Formula, Space group, Case, Functional, Result
IrPtSi₄, P4/mmm, shear strain of +4.5% between the [100] and [001] directions, PBE, average DOS within approximately ±0.2 eV of the Fermi level 0.201 states/eV per atom; energy relative to the unstrained structure 5.294 meV/atom; σ_shear 2.342 GPa
ordered TiSi₀.₇₅Ge₀.₂₅, P2/m, 10 GPa, LDA, average DOS within approximately ±0.2 eV of the Fermi level 0.530 states/eV per atom